{"compound": "La3Ir3Si7", "space_group": "Amm2", "method": "r²SCAN", "DOS(E_F) (with SOC) [per eV per atom]": 0.39, "spin-orbit-corrected cohesive energy E_coh [eV/atom]": 5.83}
{"compound": "BaPd2Au10", "space_group": "Fmmm", "method": "r²SCAN", "DOS(E_F) (with SOC) [per eV per atom]": 0.29}
{"compound": "Y4Te3Se", "space_group": "R-3m", "method": "r2SCAN+rVV10", "DOS(E_F) (with SOC) [per eV per atom]": 0.42}
{"compound": "ZrOsP", "space_group": "Pnma", "method": "r²SCAN", "DOS(E_F) (with SOC) [per eV per atom]": 0.54, "spin-orbit-corrected cohesive energy E_coh [eV/atom]": 6.60}
{"compound": "YTi2Pt2In3", "space_group": "Amm2", "method": "r²SCAN", "DOS(E_F) (with SOC) [per eV per atom]": 0.39}
{"compound": "Cu2AuSi", "space_group": "Pnma", "method": "r²SCAN", "DOS(E_F) (with SOC) [per eV per atom]": 0.35}
{"compound": "WPdB", "space_group": "Cmcm", "method": "r²SCAN", "DOS(E_F) (with SOC) [per eV per atom]": 0.35}
{"compound": "Sr2Y2Sn2O", "space_group": "I4/mmm", "method": "r²SCAN", "DOS(E_F) (with SOC) [per eV per atom]": 0.06}
{"compound": "LaPt2Ga", "space_group": "Pnma", "method": "r²SCAN", "DOS(E_F) (with SOC) [per eV per atom]": 0.55}
{"compound": "Ba2Pt6SiSb", "space_group": "C2/m", "method": "r²SCAN", "DOS(E_F) (with SOC) [per eV per atom]": 0.37}
{"compound": "AgAu2", "space_group": "P-3m1", "method": "r²SCAN", "DOS(E_F) (with SOC) [per eV per atom]": 0.28}
{"compound": "V12NiPt3", "space_group": "Pmmm", "method": "r²SCAN", "DOS(E_F) (with SOC) [per eV per atom]": 1.07, "spin-orbit-corrected cohesive energy E_coh [eV/atom]": 5.14}
{"compound": "BaRh6Bi4", "space_group": "P-6m2", "method": "r²SCAN", "DOS(E_F) (with SOC) [per eV per atom]": 0.52}
{"compound": "Cu2InSn", "space_group": "Pmm2", "method": "r²SCAN", "DOS(E_F) (with SOC) [per eV per atom]": 0.38}
{"compound": "Sr5Pt2", "space_group": "C2/c", "method": "r²SCAN", "DOS(E_F) (with SOC) [per eV per atom]": 0.56}
{"compound": "TlCuUS4", "space_group": "P21/m", "method": "r²SCAN", "DOS(E_F) (with SOC) [per eV per atom]": 0.22}
{"compound": "Sc2Au17", "space_group": "R-3m", "method": "r²SCAN", "DOS(E_F) (with SOC) [per eV per atom]": 0.40}
{"compound": "La4Au5Zn3", "space_group": "Pm", "method": "r²SCAN", "DOS(E_F) (with SOC) [per eV per atom]": 0.59}
{"compound": "Mo2RhPt", "space_group": "Pmm2", "method": "r²SCAN", "DOS(E_F) (with SOC) [per eV per atom]": 0.54}
{"compound": "YbNi4Ga", "space_group": "Cmmm", "method": "r²SCAN", "DOS(E_F) (with SOC) [per eV per atom]": 1.33}
{"compound": "K3ScOs2O9", "space_group": "P-3m1", "method": "r²SCAN", "DOS(E_F) (with SOC) [per eV per atom]": 0.26, "spin-orbit-corrected cohesive energy E_coh [eV/atom]": 5.10}
{"compound": "Pt5Sb", "space_group": "Cmmm", "method": "r²SCAN", "DOS(E_F) (with SOC) [per eV per atom]": 0.78}
{"compound": "Ta3VMo4", "space_group": "P4/mmm", "method": "r²SCAN", "DOS(E_F) (with SOC) [per eV per atom]": 0.63}
{"compound": "HfAg9", "space_group": "C2/m", "method": "r²SCAN", "DOS(E_F) (with SOC) [per eV per atom]": 0.38}
{"compound": "YTa2Al4", "space_group": "I4/mmm", "method": "r²SCAN", "DOS(E_F) (with SOC) [per eV per atom]": 0.39, "spin-orbit-corrected cohesive energy E_coh [eV/atom]": 5.21}
{"compound": "Y2WMnSi2C", "space_group": "Cm", "method": "r²SCAN", "DOS(E_F) (with SOC) [per eV per atom]": 0.42, "spin-orbit-corrected cohesive energy E_coh [eV/atom]": 5.73}
{"compound": "gold (Au)", "space_group": "I4/mmm", "method": "r²SCAN", "DOS(E_F) (with SOC) [per eV per atom]": 0.29}
{"compound": "HfPd6Pt5", "space_group": "Immm", "method": "r²SCAN", "DOS(E_F) (with SOC) [per eV per atom]": 1.08}
{"compound": "CaPtIn6", "space_group": "P4/mmm", "method": "r²SCAN", "DOS(E_F) (with SOC) [per eV per atom]": 0.29}
{"compound": "HfZr5Ti2", "space_group": "Immm", "method": "r²SCAN", "DOS(E_F) (with SOC) [per eV per atom]": 1.07, "spin-orbit-corrected cohesive energy E_coh [eV/atom]": 5.34}
{"compound": "FrNbTe3", "space_group": "P63mc", "method": "r2SCAN+rVV10", "DOS(E_F) (with SOC) [per eV per atom]": 0.20}
{"compound": "CoRh2Te6", "space_group": "C2/m", "method": "r2SCAN+rVV10", "DOS(E_F) (with SOC) [per eV per atom]": 0.50}